r2SCAN meta-GGA predicts that a neutral Hf vacancy in HfTiGe in P4/nmm (24-atom cell) has a density of states within about 0.4 eV of the Fermi level of 0.828 states/eV per atom. DFT-LDA predicts that the (100) facet of Fe₄P₂Sc in P4₂/mnm, tetragonal (10.2 Å film) (remark: doubtful: it includes the strain energy of another functional's geometry) has a surface energy of 3.05 J/m². r2SCAN+D3(BJ)-ATM predicts that a neutral Au vacancy (next to 1 Ag, 8 Au and 3 Zr) in ZrAu6Ag in C2/m (32-atom cell, from the pure elements) (remark: doubtful: it includes the strain energy of another functional's geometry) has a defect formation energy of 1.07 eV. r2SCAN meta-GGA gives a (101)-cut slab of Mg₂PdSn₂ (about 9 Å thick (on the ordered crystal's own axes)) a density of states within about 0.2 eV of the Fermi level of 0.192 states/eV per atom. SCAN predicts that L12 AgPt₃ has a density of states within about 0.4 eV of the Fermi level of 0.762 states/eV per atom. r2SCAN meta-GGA predicts that a S-for-Se substitution (S_Se) (3-fold site) in a sheet of SbSe₂ (1 in 48) has an ionization potential of 5.24 eV. HSE06 hybrid DFT predicts that a neutral missing O atom (Va_O) (2-fold site) in K₃O₈ScV₂ in P3̄m1, trigonal (42-atom cell) (remark: doubtful: a hybrid seldom loses a moment, so this one has probably kept a false state from its start) has a calculated widest gap near the Fermi level of 2.987 eV, a calculated gap between filled and empty levels of 1.857 eV, a net spin moment of the cell of 0.000 μB and a largest spin moment on one atom of 0.000 μB. r2SCAN meta-GGA predicts that the (11-20) surface of BaGdO2 in R-3m (3.5 Å film) has a work function of 2.81 eV. rev-vdW-DF2 predicts that a Ca-for-Mg substitution (Ca_Mg) in MgPdRhZn in F4̄3m, cubic (1 in 8) (remark: doubtful: it includes the strain energy of another functional's geometry) has a substitution energy of 0.40 eV. N12 predicts that Pt substituting for Cu (9-fold site) in Sc3Cu4Sn2 in P31m (1 in 12) has a density of states within about 0.4 eV of the Fermi level of 0.629 states/eV per atom. DFT (PBEsol) gives Ti4NO in I41md a volume of 12.0 Å³ per atom. HSEsol gives the (100) facet of AgCuIn₂Se₄ in I4̄2m, tetragonal (8.9 Å film) an electron affinity of 5.19 eV.